Simulation summary

Compound	Symmetry	Functional	Density [g/cm³]	Energy above competing phases [meV/atom]	Cohesive energy [eV/atom]
Ba2Ca2(PO4)2(SeO3)	P21/c	DFT-r2SCAN	3.79	55	5.50